Calculated properties

HSE06 ΔSCF gives an In atom (bonded to 5 O at 2.08 to 2.26 Å; 2.7 Å from the defect's centre; 0.8 Å into the bixbyite In2O3 from the interface) at an O vacancy with added F (charge +1; 1.4 Å into the amorphous Al2O3 from the interface) in a stack of amorphous-Al₂O₃/bixbyite-In₂O₃(001) stack (remark: atoms' shifts narrowly missed their lab check; one small model of the interface) a core-level In 3d binding-energy shift (relative to the mean line inside the bixbyite In2O3 without the defect) of 0.80 eV. rev-vdW-DF2 gives CH₃CH₂OH* → CH₃CHOH* + H* on Ru(0001) at a MeCp precoverage of 1.9 nm⁻² (lateral cell area: 1.59 nm²) a C–H distance in the transition state, breaking bond of 1.53 Å, a ν‡ (magnitude of the imaginary frequency, fixed slab) of 898 cm-1, a net Bader charge of the adsorbate at the transition state of -0.20 e and a change in forward activation energy on including zero-point energy of -0.18 eV. DD-PBE0 on HSE06 geometries predicts that an interstitial H atom (Hᵢ) in tetragonal ZrSiO₄ [I4₁/amd] (charge 0, spin 1/2, about C1 symmetry, nucleus: O with 1 Si at 1.64 Å and 2 Zr at 2.19 to 2.31 Å, 4.02 Å from the atom with the most spin) (remark: this charge is never the stable one) has an isotropic part of the ¹⁷O hyperfine tensor of -2.87 MHz, a uniaxial hyperfine constant b of the oxygen-17 nucleus (A∥ = a + 2b) of -0.26 MHz, a ¹⁷O NQCC of -2.54 MHz and a spin density integrated over the atom's Voronoi cell of 0.001 electrons. RPBE at r2SCAN's lattice gives the P–Ti complex (PSi–TiHf) in hafnon (HfSiO₄) (orthorhombic C_2v center, charge q = +1) a mean P–O distance (defect P to 4 O neighbours) of 1.550 Å. PBE0-D3(BJ) on r2SCAN+rVV10 geometries predicts that the reaction Si-CH3 + H2S → Si-SH + CH4 of one molecule with one Si-CH3 bond in low-k organosilicate glass (SiCOH) with a 1:3 CH3:Si ratio (Si₃₀C₁₀O₅₅H₃₀ supercell) (one site picked for a low-lying TS, d(Si–C) = 1.84 Å, attacked Si bound to 3 O + 1 C, leaving C to 3 H + 1 Si, ∠Si–C–X = 109°, 111°, 112°) (remark: the glass is a bond-switching model) has a theoretical HOMO–LUMO gap at Γ of the initial molecule-free cell of 8.08 eV, a theoretical E_g(Γ) of the cell in the reactant complex of 6.44 eV, a theoretical E_g (Γ point, TS) of 6.31 eV and a theoretical cell bandgap at the Γ point after the reaction of 7.05 eV. hybrid DFT (HSE06) predicts that the P–S complex (PSi–SO) in low quartz (SiO₂) (charge-state-specific ground-state geometry) (remark: the pair may not be bound; the supercell may bias an open shell's anisotropy; a charge isn't stable at this strain; not checked against measurements) has a hydrostatic strain-induced shift in formation energy for charge state q = +2 at ΔV/V = +1.5%, with E_F at the valence band maximum of 16 meV and an E_form(ε_biax = +2%) − E_form(ε_biax = 0), (001) plane, q = +2, E_F = E_V of 84 meV. r2SCAN+rVV10 predicts that Pca2₁ HfO₂ with 12.5% Sc on cation sites, compensated by vacancies on 3.12% of O sites ((001) film, in-plane biaxial strain -2%, a single quasi-random Hf₂₈Sc₄O₆₂ configuration, best (lowest) unconstrained path found for reversing P in 32 f.u.) (remark: not checked against measurements; the path passes a structure below both polar states) has a ferroelectric switching barrier of 26.1 meV per formula unit. r2SCAN with HSE06 band edges predicts that interstitial Ar in cubic Sc2O3 [Ia-3] (remark: the carriers may be the host's own; a lower state may be missing; the guest may have taken a host atom's site) has a zero-phonon line for electron capture in charge state +2 of 4.20 eV. r2SCAN+rVV10 gives the etch step CCl4(g) → CCl3 (near the surface, with no covalent bond to it) + Cl (on 1 Si), with the surface's N-Si and N-Si parted (CCl4 breaking its C-Cl bond) on bare β-Si₃N₄(10-10) slab (1.32 nm² slab model) (remark: a lower product lies off this path) a ΔZPE of reaction, from isolated reactants to product of -0.01 eV. r2SCAN+rVV10//rev-vdW-DF2 predicts that the elementary step CH₃OH* → CH₃O* + H* on CO-covered Mo(110) with 12.5 preadsorbed CO per nm² (lateral cell area: 1.12 nm²) (remark: the same calculation in rev-vdW-DF2 missed its lab check on clean surfaces' barriers; any barrier to entering the layer is left out) has an E_TS relative to the gas-phase reactant of -0.37 eV. PBEsol on r2SCAN geometries predicts that Au_i in amorphous Si₃N₄ (q = -1, midgap Fermi level, mean over the most stable site in each supercell) (remark: not checked against measurements; a learned potential made the glass; the guest binds to a flaw of the glass in some cells) has a dissolution energy relative to bulk Au of 1.93 eV and a solution energy (atomic Au reference) of -1.80 eV. LAK on r2SCAN geometries predicts that Ga-site-doped GaSb (F-43m) with 2.7×10²⁰ Zn atoms per cm³ (1.56% of that sublattice) (ordered doping with neutral centers, lattice parameters constrained to undoped r2SCAN+rVV10 values, excluding spin-orbit coupling) (remark: not checked against measurements) has a host-core-aligned shift of the valence band maximum (VBM) with doping of 0.042 eV, a VBM spectral weight of 98 %, an atom-projected weight of Zn at the valence band edge E_V of 0.8 %, a CBM shift upon doping, with host-core alignment of 0.029 eV, a Bloch spectral weight of the CB edge of 98 % and a proportion of the CBM wavefunction residing on Zn of 0.2 %. DD-PBE0 on HSE06 geometries gives Si on C's site next to Ti on Si's site in 4H-SiC [P63mc] (4H polytype, charge +1, spin 1/2, on the quasi-cubic site of C and the quasi-cubic site of Si, about C3v symmetry, nucleus: Ti with 4 C at 1.97 to 2.16 Å and 4 Si at 2.49 to 2.57 Å, part of the defect, 2.49 Å from the atom with the most spin) (remark: transition-metal guests' couplings missed their lab check; much of the isotropic part may be the PAW potential's error; the orbital term is left out, and may be large) a ⁴⁷Ti isotropic hyperfine coupling constant of 4.39 MHz. DFT (r2SCAN) gives the La–H complex (La(Zr)–Hᵢ) in ordered Hf₀.₅Zr₀.₅O₂ [Pc] (polar orthorhombic phase, Hf and Zr in alternate (001) planes, charge 0, C1 symmetry, local vibrational mode: the highest of 2, mainly a stretch of O-H) a H→D isotope shift of the defect's harmonic vibrational frequency of -979.8 cm-1, a H/D wavenumber ratio in the harmonic approximation on deuteration of the defect of 1.376 and a harmonic isotopic shift on replacing ¹⁶O with ¹⁸O at a site 0.97 Å from the defect's H of -11.0 cm-1. DFT (r2SCAN) predicts that the S–O complex (S(O)–Oᵢ) in monoclinic Ga₂O₃ (charge 0, at a 3-fold site of O, Cs symmetry, atom: the defect's O, with 1 S, 2 Ga and 3 O as neighbours) has an Einstein wavenumber ν̃_E in the stiffest direction with the remaining atoms held fixed of 888 cm-1, an Einstein-oscillator wavenumber ν̃_E for one atom vibrating along its second-stiffest axis in an otherwise rigid lattice of 545 cm-1 and an Einstein wavenumber along the softest principal axis (all other atoms fixed) of 357 cm-1. transition-state theory on r2SCAN+rVV10 predicts that the reaction Si-O + H2 → Si-H + H-O of one molecule with one Si-O bond in B-doped silica glass with B/Si = 4/15 (simulated as Si₃₀B₈O₇₂) (single site chosen for low TS energy, bond length: 1.62 Å, attacked Si coordination: 4 O, leaving O coordination: 1 B + 1 Si, bond angle at that O: 136°) (remark: not checked against measurements; the glass is a bond-switching model; no tunnelling or back reaction) has a log10(A/s⁻¹) at 900 °C (ZPE term included in A) of 8.9. DFT (r2SCAN) predicts that an O atom (bonded to 2 In and 2 Zn; 3.33 Å from the defect) (the lower in shift of 2 such) at an O vacancy (charge +2; the missing O was bonded to 2 In and 2 Zn; nearest metals In at 2.2 Å, Zn at 2.5 Å, Zn at 2.5 Å, Zn at 2.9 Å and Zn at 3.2 Å) in amorphous In-Ga-Zn oxide (In:Ga:Zn = 5:1:6) (remark: not checked against measurements; a learned potential made the glass; includes a lasting rearrangement of the glass; without the cell's charged background, about 0.2 eV higher per unit of positive charge; with the core hole its sign may differ) has an O 1s XPS binding energy shift (initial-state approximation) referenced to the mean of all O sites in the defect-free film of 0.01 eV and an initial-state O 1s core-level shift (CLS) from the same atom's binding energy in the pristine structure of -0.16 eV. HSE06 on r2SCAN geometries gives a Zn atom (bonded to 4 O; 2.53 Å from the defect) at interstitial H (charge -1; as a hydroxyl; nearest metals Zn at 2.3 Å, Zn at 2.5 Å, In at 2.8 Å, Zn at 3.3 Å and In at 3.3 Å) in amorphous In-Zn-O with In:Zn = 1:1 (remark: such values missed their lab check; a learned potential made the glass; it may ionize in a larger cell; metals trap two of the electrons, and in HSE06 such forms are almost never as stable as charge +1) a ⁶⁷Zn NMR quadrupolar coupling parameter C_Q of 20.3 MHz. r2SCAN with semicore states gives an In atom (bonded to 6 O at 2.11 to 2.31 Å) in a-In–Ga–Zn–O with cation ratio In:Ga:Zn = 2:1:3 (defect-free, melt-quenched sample 4) (remark: such values missed their lab check, which had only other elements; a learned potential made the glass) a ¹¹⁵In quadrupolar coupling constant C_Q of 230 MHz. ωB97X-D3(BJ) predicts that the gas-phase reaction BCl₃ + CH₃CH₂OH → BCl₂OCH₂CH₃ + HCl has a change in entropy from reactants to products at 298 K and 1 bar of -12.0 J/(mol K) and a zero-point energy correction to the reaction enthalpy of -6.5 kJ/mol. rev-vdW-DF2//r2SCAN+rVV10 gives the removal of one surface atom as RhF3(g) on clean Rh(111) surface after uptake of 8.0 F atoms/nm² (A = 0.75 nm² per surface cell) (remark: not checked against measurements; an upper bound; r2SCAN+rVV10's magnetism here may be an artefact) a removal energy of the most easily removed site found, with surface species providing any ligands of 4.72 eV. DFT (r2SCAN) gives the Mn–Si complex (MnGa–SiGa) in GaN (gallium nitride) (charge +1, Cs symmetry, local vibrational mode: the 5th highest of 8, mostly of atoms other than the defect's Si, in a phonon gap) (remark: its lab check passed, but had no case like this) an isotopic shift Δν in the harmonic approximation (³⁰Si relative to ²⁸Si at the Si atom of the defect) of -0.8 cm-1 and a harmonic ¹⁴N → ¹⁵N isotope shift for an N atom 1.75 Å from the defect Si atom of -8.5 cm-1. hybrid DFT (HSE06) gives the Cl–Cl complex (ClO–ClO) in alpha-Al₂O₃ (charge-state-specific ground-state geometry) (remark: not checked against measurements) a hydrostatic strain-induced shift in formation energy for charge state q = +2 at ΔV/V = -1.5%, with E_F at the valence band maximum of 607 meV, a hydrostatic strain-induced shift in formation energy for charge state q = +2 at ΔV/V = +1.5%, with E_F at the valence band maximum of -597 meV, an E_form(ε_biax = -2%) − E_form(ε_biax = 0), (001) plane, q = +2, E_F = E_V of 1218 meV, an E_form(ε_biax = +2%) − E_form(ε_biax = 0), (001) plane, q = +2, E_F = E_V of -744 meV, an E_form(ε = -1%) − E_form(ε = 0), uniaxial σ ∥ [100], q = +2, E_F = E_V, lowest-energy orientation of 192 meV and an E_form(ε = +1%) − E_form(ε = 0), uniaxial σ ∥ [100], q = +2, E_F = E_V, lowest-energy orientation of -161 meV. HSE06 on r2SCAN geometries gives an H atom (of a hydroxyl; nearest O at 0.965 and 2.47 Å; its O has Zn at 2.01 Å (which has 5 O), Zn at 2.15 Å (5 O), In at 2.19 Å (6 O)) at interstitial H (charge -1; as a hydroxyl; nearest metals Zn at 2.4 Å, In at 2.5 Å, Zn at 2.8 Å, Zn at 2.8 Å and Zn at 2.9 Å) in amorphous In-Zn-O with In:Zn = 2:1 (remark: such values missed their lab check, which had only other elements; a learned potential made the glass; it may ionize in a larger cell; metals trap two of the electrons, and in HSE06 such forms are almost never as stable as charge +1; includes a lasting rearrangement of the glass) a ²H QCC (C_Q) of 0.309 MHz and a η (EFG) of 0.04. RPBE//rev-vdW-DF2 gives the dissociation of adsorbed cyclo[CH(SiI₂)CHCHCHCH] into adsorbed cyclo[CH(SiI)CHCHCHCH] and adsorbed I on the Si-terminated (210) surface of HfSi (cell axes ordered b < c < a) an activation energy from the adsorbed reactant of 0.02 eV. DFT (r2SCAN) predicts that an O atom (bonded to 1 Ga and 2 Zn; 2.69 Å from the defect) at an O vacancy (charge +2; the missing O was bonded to 2 Ga and 1 Zn; nearest metals Ga at 1.6 Å, Ga at 2.0 Å, Zn at 2.0 Å, Zn at 3.0 Å and Zn at 3.4 Å) in amorphous Ga-Zn-O with Ga:Zn = 1:1 (remark: such values missed their lab check; a learned potential made the glass; includes a lasting rearrangement of the glass) has a NQCC C_Q for ¹⁷O of 5.09 MHz and a η (EFG) of 0.58. r2SCAN+rVV10 predicts that CF₂ adsorbed on clean zinc-blende ZnS(110) (adsorbed as the whole molecule, 0.82 per square nanometre) (remark: a bond of the surface opens) has a Bader net charge on the adsorbed molecule or its fragments of -0.52 e and a vacuum energy level shift on adsorption of 0.10 eV. rev-vdW-DF2//r2SCAN+rVV10 gives the reaction Al* + F* + Si(CH3)3(OCH3)(g) → Al(OCH3)* + SiF(CH3)3(g) at a top Al atom (originally bonded to 3 N and 3 F) on AlN(0001):F (3 F per 4 top Al) (A = 1.33 nm² per surface cell) (remark: not checked against measurements; the polar slab has an unscreened field) a ΔE_uptake of the ligand of -0.66 eV. HISS gives an As dangling bond (backed by one As, one Ga and one In) with added SH near the interface of Al₂O₃ on As-terminated In₀.₅Ga₀.₅As(001) (d = 0.9 Å into In₀.₅Ga₀.₅As, interface 1: upper As-term. In₀.₅Ga₀.₅As(001)/Al₂O₃) (remark: one site in one model; the site was built around H, so may be tight; a lower structure may be missing; the passivant also bonds to other atoms; not checked against measurements) a SH-radical binding energy, positive if bound, Fermi level at the gap center of In₀.₅Ga₀.₅As of 2.15 eV and a SH removal energy to a free SH radical with E_F at the In₀.₅Ga₀.₅As conduction-band minimum of 1.73 eV. hybrid DFT (HSE06) gives C_O point defect close to the interface of amorphous Al₂O₃ on amorphous InGa₃Zn₂O₈ (distance from interface 1 into the amorphous InGa₃Zn₂O₈: 1.0 Å) (remark: one site in one model; one charge is only metastable; the glass itself may hold the carrier; a nearby site is lower; a lower state of another sort isn't counted; includes a wider rearrangement of the stack; an unsure charge correction; this method missed its lab check) an E_t − E_v (+6/+4), a-InGa₃Zn₂O₈ of 3.44 eV. PBE0-D3(BJ)/SMD//B3LYP-D4 gives the aqueous oxidation of the Si-H bond of Si(OSiH3)(SiH3)2-H (a cluster model of silicon's native oxide) by ClO⁻ (3 further explicit waters, etchant at 1 mol/L, multistep oxidation) (remark: this method missed its lab check; no saddle was found, so a constrained structure stands in for it; in ωB97M-V/SMD it lies below a neighboring minimum, so is no barrier from that side) a Gibbs free energy of the first transition state (Si-O bond formation) relative to the separated reactants at 25 °C of 28.3 kJ/mol. optB86b-vdW on r2SCAN geometries gives Ir in solid solution in hexagonal Zr [P6₃/mmc] (remark: the same calculation in r2SCAN missed its lab check on differences between solutes) an equilibrium activation enthalpy of vacancy-assisted diffusion, with its most stable site as the zero of energy of 2.89 eV.